{"compound": "BiB2O4(OH)", "space_group": "P31", "system": "at 300 K", "method": "r2SCAN", "median free path ℓ of the phonons that carry heat [nm]": 2.2, "median group velocity of heat-carrying phonons [km s⁻¹]": 2.0, "median τ_ph (heat carriers) [ps]": 1.0}
{"compound": "ZrI3", "space_group": "P63/mcm", "method": "PBEsol + SOC", "a-axis resistivity at 300 K [μΩ·cm]": 410, "electrical resistivity along the c axis at 300 K [μΩ·cm]": 110}